DFT results

We ran perturbation theory (r2SCAN) on triclinic Nb2SiTe4 (P-1) and found that its high-frequency dielectric constant used as input to AMSET is 16.9. When h-gallium(II) telluride is calculated with perturbation theory (r2SCAN), the high-frequency dielectric constant used as input to AMSET is 8.4. When hexagonal In2SrP2 (P63/mmc) is calculated with perturbation theory (r2SCAN), the high-frequency dielectric constant used as input to AMSET is 10.0. We ran perturbation theory (r2SCAN) on orthorhombic Rb2SeS2 (Cmc21) and found that its high-frequency dielectric constant used as input to AMSET is 4.2. When wurtzite-kesterite ZnAg2SiS4 is calculated with perturbation theory (r2SCAN), the high-frequency dielectric constant used as input to AMSET is 5.8. We ran perturbation theory (r2SCAN) on rhombohedral PZO (PbZrO3) (R-3) and found that its high-frequency dielectric constant used as input to AMSET is 4.8. When tetragonal TlNaTe (P4/nmm) is calculated with perturbation theory (r2SCAN), the high-frequency dielectric constant used as input to AMSET is 8.6. When tetragonal PbBe2GeAs4 (I-4) is calculated with perturbation theory (r2SCAN), the high-frequency dielectric constant used as input to AMSET is 14.4. When trigonal ScY2N3 (P-3m1) (temperature: 300, bands: hse06, carriers: electrons, doping: 19) is calculated with perturbation theory (r2SCAN), the high-frequency dielectric constant used as input to AMSET is 9.9. We ran perturbation theory (r2SCAN) on monoclinic SnMg2GeN4 (Pc) (temperature: 900, bands: hse06, carriers: electrons, doping: 19) and found that its high-frequency dielectric constant used as input to AMSET is 5.1. We ran perturbation theory (r2SCAN) on Mg4GeSi (R-3m) (temperature: 300, bands: hse06, carriers: electrons, doping: 19) and found that its high-frequency dielectric constant used as input to AMSET is 12.8. We ran perturbation theory (r2SCAN) on rhombohedral ZnK4F6 (R-3c) and found that its high-frequency dielectric constant used as input to AMSET is 2.0. When rhombohedral C60 polymer (carbon) is calculated with perturbation theory (r2SCAN), the high-frequency dielectric constant used as input to AMSET is 5.9. We ran perturbation theory (r2SCAN) on orthorhombic CuNa3Te2 (Pnma) and found that its high-frequency dielectric constant used as input to AMSET is 5.6. We ran perturbation theory (r2SCAN) on tetragonal ordered Mg0.2Cd0.8Se (I-4) and found that its high-frequency dielectric constant used as input to AMSET is 5.9. When cubic lithium tungsten oxide (Li2WO4) (Fd-3m) (temperature: 600, bands: hse06, carriers: electrons, doping: 19) is calculated with perturbation theory (r2SCAN+U), the high-frequency dielectric constant used as input to AMSET is 3.2.